DFT results

compound & symmetry & system & functional & substitutional energy [eV] \\
\hline
cubic La2Sn2O7 (lanthanum stannate) & Fd-3m, No. 227 & C replacing O (next to 2 Sn), substitution level 1/28 & hybrid DFT (HSE06) & 8.10 \\
tetragonal Ti-Co-Al compound TiCo2Al5 & I4/mmm, No. 139 & Ni replacing Co, substitution level 1/8 & hybrid DFT (HSE06) & -0.54 \\
trigonal cesium potassium bromide (CsK2Br3) & P-3m1, No. 164 & Se replacing Br (next to 6 K), substitution level 1/12 & DFT (PBEsol) & 3.11 \\
tetragonal magnesium indium tin arsenide (MgIn2SnAs4) & I-42m, No. 121 & Bi replacing Mg, substitution level 1/5 & PET-OMat-S (machine-learned potential) & 1.87 \\